Calculations on SrP8N14 (space group Cmcm, no. 63) with r²SCAN with spin–orbit coupling yield a r2SCAN E_g w/ SOC of 4.68 eV.

With r2SCAN meta-GGA, we obtain for Ba2CaTeO6 (space group Fm-3m) a Pugh's ratio B/G of 1.64, a longitudinal elastic wave velocity (v_l) of 5.96 km s⁻¹, a shear-wave speed c_s of 3.46 km s⁻¹, an average sound velocity of 3.83 km s⁻¹, a Debye temperature (Θ_D) of 464 K and a κ_ph,min of 1.2 W/(m·K).

Calculations on Ba2CuMgSb2F14 (space group P-1) with r2SCAN meta-GGA yield a net magnetic moment μ of 0.05 μB/atom.

Calculations on (NH4)2CdNi(SCN)6 (space group P2_1/c, no. 14) with r²SCAN+rVV10 yield an E above hull of 181 meV/atom, a cohesive energy of 4.34 eV per atom and a mass per unit volume of 2.10 g/cm³.

With r2SCAN meta-GGA, we obtain for MnIr2Ga4 (space group R-3m, no. 166) a Mn 3d contribution to N(E_F) in states per eV per Mn atom of 0.35, an Ir 5d contribution to N(E_F) in states per eV per Ir atom of 0.28, a Ga 4s contribution to N(E_F) in states per eV per Ga atom of 0.031 and a Ga 4p contribution to N(E_F) in states per eV per Ga atom of 0.15.

Calculations on ordered Ba0.2Sr0.8O (space group C2/m, no. 12) with r2SCAN meta-GGA yield a second-order elastic constant C11 of 155 GPa, a second-order elastic constant C12 of 56.2 GPa, a second-order elastic constant C13 of 54.0 GPa, a second-order elastic constant C22 of 158 GPa, a second-order elastic constant C23 of 50.1 GPa and a second-order elastic constant C33 of 160 GPa.

With r²SCAN+rVV10, we obtain for Ba2YMg2Bi4 (space group C2/m) a mean Bader basin volume V_Bader of Ba of 29.9 Å3, a mean Bader basin volume V_Bader of Y of 18.3 Å3, a mean Bader basin volume V_Bader of Mg of 8.0 Å3 and a mean Bader basin volume V_Bader of Bi of 52.0 Å3.

Calculations on SrMg7Ag5 (space group Imm2, no. 44) with r2SCAN meta-GGA yield a shear modulus of 21.8 GPa, a Young's modulus of 57.6 GPa, a Poisson's ratio σ of 0.32, a mass per unit volume of 4.83 g/cm³, a hydrostatic bulk modulus of 54.5 GPa and an elastic anisotropy (universal index) of 1.3.

With r2SCAN meta-GGA, we obtain for AuRhSe4 (space group C2/m, no. 12) a small-sphere absorption in water over the 400–700 nm range of 12 μm²/μm³ and a small-sphere absorption in water over the 700–1350 nm range of 2.9 μm²/μm³.

Calculations on Ba3O2(PO4) (space group Cm) with r2SCAN meta-GGA yield a second-order elastic constant C11 of 55.4 GPa, a second-order elastic constant C12 of 30.2 GPa, a second-order elastic constant C13 of 43.6 GPa, a second-order elastic constant C22 of 84.3 GPa, a second-order elastic constant C23 of 45.9 GPa and a second-order elastic constant C33 of 76.3 GPa.

Calculations on Mn5Si3O12 (space group I4_1/a, no. 88) with r²SCAN+U yield an electron density-of-states effective mass of 4.5 m₀, a N_C (300 K) of 2.4e+20 per cm³, an energy separation to the next conduction band of the same spin of 0.00 eV, a separation between E_c↑ and E_c↓ of 1.83 eV, a hole effective mass of 18 m₀ and a density-of-states mass m_d* for holes of 6.1 m₀.

Calculations on RuSn4 (space group I4/mmm, no. 139) with r2SCAN meta-GGA yield a DOS at the Fermi level (SOC included) of 0.45 per eV per atom.

With r2SCAN meta-GGA, we obtain for CaMgZnAl (space group F-43m, no. 216) a volume of 21.1 A^3/atom.

With r²SCAN+rVV10, we obtain for CsAgHfBr6 (space group P-31c, no. 163) a mean Bader basin volume V_Bader of Cs of 39.6 Å3, a mean Bader basin volume V_Bader of Ag of 20.1 Å3, a mean Bader basin volume V_Bader of Hf of 12.5 Å3 and a mean Bader basin volume V_Bader of Br of 38.9 Å3.

With r2SCAN meta-GGA, we obtain for CoIr2Ga3 (space group P4/mmm, no. 123) a CIELAB lightness L* of 75, a colour parameter a* of 2, a colour coordinate b* of 6 and a chroma (C*_ab) of 7.

With r²SCAN+rVV10, we obtain for K4Y3ThS8 (space group R-3m, no. 166) a K 3p orbital occupancy per atom of 6.0, a barycentre of the filled part of the K 3p band referenced to the Fermi energy of -15.54 eV, an Y 4d orbital occupancy per atom of 1.8, a Th 6d orbital occupancy per atom of 2.4, a Th 5f orbital occupancy per atom of 0.6 and a barycentre of the filled part of the Th 5f band referenced to the Fermi energy of -3.91 eV.